DFT results

DD-RSH-CAM run on Ta3N5 (Cmcm), Cd on Ta's site, on the 8f site with 6 N neighbours at a mean 2.09 Å (remark: this charge state isn't settled) finished: nearest-neighbour Cd–N distance, charge state -3 = 2.10 Å, Cd off-site displacement, q = -3 = 0.16 Å